First-principles data

hexagonal intermetallic ScTiNi₄Ga₂ (P6̄m2); DFT-PBEsol; density of states within about 0.4 eV of the Fermi energy 0.692 states/eV per atom
rhombohedral Ge₂MnSe₄ (R3̄m); DFT-r2SCAN; density of states within about 0.4 eV of the Fermi energy 0.340 states/eV per atom; near-EF spin polarization 42.48 %; maximum local spin moment 3.939 μB
trigonal Hf₅VC₂N₄ (P3m1), neutral nitrogen monovacancy (site 4 of 4), calculated in a cell of 48 atoms; DFT-r2SCAN; density of states within about 0.4 eV of the Fermi energy 0.296 states/eV per atom
cubic Hf₄BC₃ (Pm3̄m), neutral hafnium monovacancy (next to 6 C), calculated in a cell of 32 atoms; DFT-PBEsol; density of states within about 0.4 eV of the Fermi energy 0.345 states/eV per atom
hexagonal calcium iridium oxide Ca₅Ir₃O₁₂ (P6̄2m); r²SCAN-L; density of states within about 0.4 eV of the Fermi energy 0.541 states/eV per atom
MgV2Ga4 (I4/mmm); r²SCAN+SOC; density of states within about 0.4 eV of the Fermi energy 0.500 states/eV per atom
TaIr7 (Fm-3m), neutral H interstitial, 32-atom cell; r²SCAN+SOC; density of states within about 0.4 eV of the Fermi energy 0.691 states/eV per atom
TiAl3-type Pd₃In (I4/mmm), lead on the palladium site (site 2 of 2), 1/24 substitution; optPBE-vdW; density of states within about 0.4 eV of the Fermi energy 0.459 states/eV per atom
orthorhombic intermetallic Au₂Cu₃Zn₃ (Pmmm); DFT-r2SCAN; density of states within about 0.4 eV of the Fermi energy 0.270 states/eV per atom
tetragonal intermetallic TaRh (P4/nmm), neutral tantalum monovacancy, calculated in a cell of 32 atoms; HSE03; density of states within about 0.4 eV of the Fermi energy 0.681 states/eV per atom
rhombohedral Sc₈C₃N (R3̄m), neutral interstitial hydrogen, calculated in a cell of 48 atoms; DFT-PBEsol; density of states within about 0.4 eV of the Fermi energy 0.703 states/eV per atom
monoclinic zirconium sulfide Zr₅S₈ (C2/m), neutral zirconium monovacancy (site 1 of 3), calculated in a cell of 26 atoms; DFT-PBEsol; density of states within about 0.4 eV of the Fermi energy 0.350 states/eV per atom
monoclinic intermetallic Ca₆Ag₅PdAl₉ (Cm), dopants close together; DFT-HSE06; density of states within about 0.4 eV of the Fermi energy 0.360 states/eV per atom
tetragonal intermetallic TaMo₇ (P4/mmm); MS-B86bl; density of states within about 0.4 eV of the Fermi energy 0.510 states/eV per atom
tetragonal zirconium gallium antimonide Zr₄GaSb (P4/mcc); vdW-DF2; density of states within about 0.4 eV of the Fermi energy 0.718 states/eV per atom
tetragonal intermetallic MgLa₃Al₂ (P4/mmm), gallium on the aluminum site, 1/8 substitution; DFT-r2SCAN; density of states within about 0.4 eV of the Fermi energy 0.684 states/eV per atom